Calculated properties

Task: estimate the r2SCAN+rVV10 result for the reaction Ge2H5* → GeH* + GeH4(g) (elimination from an adsorbed fragment; the group's GeH3 leaves with one of its own H atoms) at two bonded surface atoms (Si-Ge2H5 and Si-H) on H-terminated Si(110) except at the reaction site (slab model with a 1.25 nm² lateral cell).
Answer: ZPE correction to the barrier -0.07 eV and ΔE_ZPE of the reaction, with the products at infinite separation -0.07 eV

Task: estimate the r2SCAN+rVV10 result for the reaction F* + H* → HF (ligand's removal by adsorbed hydrogen; following HF → F* + H*) on clean Ru(0001) (slab model with a 1.01 nm² lateral cell).
Answer: ZPE correction to the barrier -0.09 eV and ΔE_ZPE of the reaction, with the products at infinite separation 0.04 eV

Task: estimate the r2SCAN+rVV10 result for the etch step *Nb + *F → NbF(g) (the Nb is an adatom, and takes F from the terrace) on Nb(110) with its terrace covered by 0.8 F per nm² (periodic surface cell, 1.23 nm² in area).
Answer: ΔZPE of the barrier -0.02 eV

Q: What does r2SCAN+rVV10 give for the reaction PH3(g) → PH2* + H* (dissociative adsorption; PH2 goes to the Ga atom and H to the Ge atom) at the two atoms of one dimer (bare Ge and bare Ga) on clean (001) surface of germanium with 2×1 periodicity (slab model with a 2.56 nm² lateral cell) (remark: the adsorbed state is at another site)?
A: The zero-point energy correction to the activation energy from the adsorbed state is -0.13 eV and the zero-point energy correction to the adsorption energy before reaction is 0.08 eV.